Within r2SCAN+rVV10, a free-standing (001) film of 2 cation layers cut from monoclinic (P21/c) HfO2 (with 2 H2O taken up on each face per 26 Å² cell) (remark: not checked against measurements) is found to have a surface stress component parallel to the 5.09 Å lattice vector (positive = tensile) of 0.26 N/m, a tension-positive surface stress at right angles to the cell's 5.09 Å side of 1.28 N/m and a shear surface stress along the 5.09 Å cell edge (absolute value) of 0.51 N/m.